Calculated properties

According to HSE06, LaPtCrO6 in P-31c has a calculated band gap of 1.01 eV. According to r2SCAN+rVV10, Zn2TeSe in P-4m2 has a me* of 0.14 m_e. At the r2SCAN+U level, Mn2GaO4 in P4_122 shows a number of electrons in occupied 2p states per O atom of 5.1 and a VBM-referenced center of mass of the occupied O 2p partial DOS of -3.74 eV. At the r2SCAN level, TiIr4Al5 in P4/mmm shows an elastic tensor component C11 of 385 GPa, an elastic tensor component C12 of 105 GPa, an elastic tensor component C13 of 150 GPa, an elastic tensor component C33 of 235 GPa, an elastic tensor component C44 of 141 GPa and an elastic tensor component C66 of 125 GPa. According to r2SCAN+rVV10, RbScSiSe4 in P2_1/m has a m*_DOS (electrons) of 1.8 m_e, an electron effective density of states (Nc) at 300 K of 6e+19 cm^-3, a splitting between the lowest and second-lowest conduction bands of 0.24 eV, a hole eff. mass of 1.0 m_e, a density-of-states mass md* for holes of 3.4 m_e and an effective density of states at the valence band edge at 300 K of 1.5e+20 cm^-3. At the r2SCAN level, Zr2Zn3Al in Fmmm shows an average partial charge on zirconium by Bader partitioning of 1.31 e, an average partial charge on zinc by Bader partitioning of -0.95 e and an average partial charge on aluminum by Bader partitioning of 0.25 e. At the r2SCAN level, Y6InGa2 in Immm shows a reflectivity for light of wavelength 450 nm of 45 %, a reflectivity for light of wavelength 550 nm of 49 %, a reflectivity for light of wavelength 633 nm of 54 % and a reflectivity for light of wavelength 650 nm of 54 %. At the r2SCAN level, Hf6BP2 in P-62m shows an optical dielectric constant (real part, 633 nm) of 6.3 and an imaginary dielectric function ε2(633 nm) of 32.